First-principles data

| Compound | Symmetry | System | measured | Method | Remark | Result |
|---|---|---|---|---|---|---|
| orthorhombic Zr$_{2}$MoRu$_{3}$Si$_{3}$ | Amm2, orthorhombic | - | - | LDA | - | near-Fermi-level density of states (DOS, window half-width ≈ 0.2 eV) 0.563 states/eV per atom |
| fcc Cu | - | - | shear modulus 44.1 GPa (291 K), Young's modulus 124 GPa (bulk), C11 170 GPa (fcc, single crystal, 298 K), C12 122.1 GPa (fcc) | r2SCAN | - | near-Fermi-level density of states (DOS, window half-width ≈ 0.2 eV) 0.283 states/eV per atom; mean magnitude of the group velocity on the Fermi surface 11.52 10⁵ m/s; isotropic shear modulus μ (Hill approximation) 57.81 GPa; Young's modulus E in the Hill approximation 155.2 GPa; elastic stiffness c11 201.9 GPa; elastic stiffness c12 145.0 GPa |
| hexagonal WN | P6$_{3}$/mmc, hexagonal | ε$_{biax}$ = -1.5% in the (0001) plane | - | r2SCAN | - | near-Fermi-level density of states (DOS, window half-width ≈ 0.2 eV) 0.285 states/eV per atom; E$_{strain}$ 12.51 meV atom⁻¹; avg. in-plane stress (+ = tension) -13.49 GPa |
| hexagonal Mn$_{2}$InP$_{3}$ | P$\bar{6}$m2, hexagonal | under 9 GPa | - | LDA | - | near-Fermi-level density of states (DOS, window half-width ≈ 0.2 eV) 0.815 states/eV per atom |
| InAgOTe | P3m1 | - | - | r2SCAN+D3(BJ)-ATM | - | near-Fermi-level density of states (DOS, window half-width ≈ 0.2 eV) 0.411 states/eV per atom; mean magnitude of the group velocity on the Fermi surface 4.493 10⁵ m/s |
| IrPtSi2 | Pmn21 | - | - | PBE | - | near-Fermi-level density of states (DOS, window half-width ≈ 0.2 eV) 0.134 states/eV per atom |
| trigonal ordered HfS$_{1.5}$Te$_{0.5}$ | P3m1, trigonal | - | - | optB86b-vdW | - | near-Fermi-level density of states (DOS, window half-width ≈ 0.2 eV) 0.208 states/eV per atom |
| hexagonal CuPt | P$\bar{6}$m2, hexagonal | - | - | WC | - | near-Fermi-level density of states (DOS, window half-width ≈ 0.2 eV) 0.403 states/eV per atom; mean magnitude of the group velocity on the Fermi surface 7.729 10⁵ m/s; orientationally averaged unscreened plasma frequency 7.027 eV; Drude plasma frequency for light polarized in the basal plane 7.780 eV; Drude ħω_p (c-axis component) 5.204 eV; ρ$_{0λ}$ averaged over transport directions 8.030 10⁻¹⁶ Ω m² |
| W2Rh2C | R-3m | - | - | PBEsol | - | near-Fermi-level density of states (DOS, window half-width ≈ 0.2 eV) 0.782 states/eV per atom |
| orthorhombic Pt$_{2}$GaBi | Pmmn, orthorhombic | ε$_{biax}$ = -2% in the (001) plane | - | PBEsol | - | near-Fermi-level density of states (DOS, window half-width ≈ 0.2 eV) 0.392 states/eV per atom; E$_{strain}$ 7.799 meV atom⁻¹; avg. in-plane stress (+ = tension) -3.049 GPa |
| tetragonal Cr$_{2}$CoPd | P4/mmm, tetragonal | - | - | PBE | doubtful | near-Fermi-level density of states (DOS, window half-width ≈ 0.2 eV) 1.199 states/eV per atom; mean magnitude of the group velocity on the Fermi surface 2.345 10⁵ m/s |
| cubic InPb | Pm$\bar{3}$m, cubic | - | - | PBE | - | near-Fermi-level density of states (DOS, window half-width ≈ 0.2 eV) 0.509 states/eV per atom; mean magnitude of the group velocity on the Fermi surface 12.59 10⁵ m/s; elastic stiffness c11 35.09 GPa; elastic stiffness c12 40.16 GPa; elastic stiffness c44 11.98 GPa |
| LuHf2Zr | Pmm2 | - | - | LDA | - | near-Fermi-level density of states (DOS, window half-width ≈ 0.2 eV) 0.746 states/eV per atom; mean magnitude of the group velocity on the Fermi surface 2.931 10⁵ m/s |
| rhombohedral K$_{4}$PbP$_{2}$ | R$\bar{3}$m, rhombohedral | - | - | PBEsol | - | near-Fermi-level density of states (DOS, window half-width ≈ 0.2 eV) 0.936 states/eV per atom; isotropic shear modulus μ (Hill approximation) 7.67 GPa; Young's modulus E in the Hill approximation 19.56 GPa; elastic stiffness c11 27.66 GPa; elastic stiffness c12 10.68 GPa; elastic stiffness c13 7.72 GPa |
| L12 PtAu$_{3}$ | Pm$\bar{3}$m, cubic | ε = +1% along [111], all other strain components zero | - | r2SCAN | doubtful: the k-mesh, or the interpolation on it, may be too coarse | near-Fermi-level density of states (DOS, window half-width ≈ 0.2 eV) 0.438 states/eV per atom; mean magnitude of the group velocity on the Fermi surface 7.160 10⁵ m/s |
| CsCl-type CoSi | Pm$\bar{3}$m, cubic | - | - | WC | - | near-Fermi-level density of states (DOS, window half-width ≈ 0.2 eV) 0.880 states/eV per atom; spin polarisation near the Fermi level -54.93 %; maximum spin magnetic moment on a single atom 0.499 μ_B |
| hexagonal CaZn$_{5}$ | P6/mmm, hexagonal | using the CaPt$_{5}$ cell parameters | - | PBE | - | near-Fermi-level density of states (DOS, window half-width ≈ 0.2 eV) 0.396 states/eV per atom |
| VTi3Si4 | Pmmm | +1% biaxial strain in the (001) plane, other dimensions held | - | PBEsol | - | near-Fermi-level density of states (DOS, window half-width ≈ 0.2 eV) 0.645 states/eV per atom; E$_{strain}$ 2.749 meV atom⁻¹; avg. in-plane stress (+ = tension) 2.981 GPa |
| tetragonal Y$_{2}$PCl$_{3}$ | P4/mmm, tetragonal | ε$_{biax}$ = +1.5% in the (100) plane | - | rSCAN | doubtful | near-Fermi-level density of states (DOS, window half-width ≈ 0.2 eV) 0.172 states/eV per atom |
| Pb3Si5 | Pmm2 | -0.5% uniaxial strain along [100] | - | r2SCAN | - | near-Fermi-level density of states (DOS, window half-width ≈ 0.2 eV) 0.214 states/eV per atom; E$_{strain}$ 0.194 meV atom⁻¹; σ (uniaxial, tension positive) -0.330 GPa |
| rhombohedral Ag$_{3}$Cu$_{2}$NiSn$_{2}$ | R3m, rhombohedral | under 8 GPa | - | PBE | - | near-Fermi-level density of states (DOS, window half-width ≈ 0.2 eV) 0.342 states/eV per atom |
| hcp Rb | P63/mmc | - | - | r2SCAN | - | near-Fermi-level density of states (DOS, window half-width ≈ 0.2 eV) 0.834 states/eV per atom |
| PtGeSb2Te5 | P3m1 | +0.75% biaxial strain in the (0001) plane | - | rev-vdW-DF2 | - | near-Fermi-level density of states (DOS, window half-width ≈ 0.2 eV) 0.682 states/eV per atom; E$_{strain}$ 0.770 meV atom⁻¹; avg. in-plane stress (+ = tension) 0.434 GPa |
| orthorhombic CoNiB | Fmmm, orthorhombic | - | - | PBEsol | - | near-Fermi-level density of states (DOS, window half-width ≈ 0.2 eV) 0.799 states/eV per atom; spin polarisation near the Fermi level -16.25 %; maximum spin magnetic moment on a single atom 0.577 μ_B |